Simulation summary

With PBEsol, we obtain for B2 IrAl (Pm-3m, #221) a volume of 13.4 Å³/atom.
Calculations on LiBaAs (P-6m2, #187) (pressurized to 0.5 GPa) with PET-OMAD-S (machine-learned potential) yield a volume of 26.0 Å³/atom.
Calculations on HfTaC2 (P4/mmm) (1 + 1 superlattice) with r2SCAN yield a volume of 11.7 Å³/atom.
With r2SCAN, we obtain for RhCu (P3m1, #156) a volume of 12.8 Å³/atom.